{"formula": "triclinic C14H10N4O4", "sg": "No. 2", "case": "uniaxial [100] strain of -0.8%", "xc": "HSE06+D3(BJ)", "calculated Eg (direct) [eV]": 4.248}
{"formula": "trigonal MnS2", "sg": "No. 164", "case": "biaxial ε∥ = +3.6%, (0001) plane", "xc": "r2SCAN+rVV10", "mean density of states in a window of roughly ±0.2 eV centred on EF [states/eV per atom]": 0.178, "average band velocity magnitude at EF [10⁵ m/s]": 3.542, "spin polarization ratio near the Fermi energy [%]": 89.70, "largest local magnetic moment (spin contribution) [μB]": 3.330, "energy relative to the unstrained structure [meV per atom]": 19.79, "mean in-plane stress σ∥ (positive = tensile) [GPa]": 4.587, "expt.": "unstrained MnS2 (Pa-3): ordered moment = 5 μB (for Mn, 4.2 K)"}